compound & system & theory & remark & most stable defect charge state with the Fermi energy at the amorphous InGa$_{3}$Zn$_{2}$O$_{8}$ valence-band edge [e] & stable charge state at the CBM of amorphous InGa$_{3}$Zn$_{2}$O$_{8}$ [e] \\
\hline
Zn-on-Hf substitutional defect near the amorphous HfO$_{2}$/amorphous InGa$_{3}$Zn$_{2}$O$_{8}$ heterointerface & 1.3 Å deep in the a-HfO$_{2}$ layer measured from interface 2, bonded to 6 O & TASK & one site in one model; shallow levels aren't counted & 2 & -2 \\